First-principles data

InSn₃As (#111) by r²SCAN, with independent particles -> film's extinction coefficient k at 365 nm 2.68, film's refractive index n at 365 nm 3.67
LiRu₂Os₃B₉ (#189) by HSE06 -> computed band gap 0.00 eV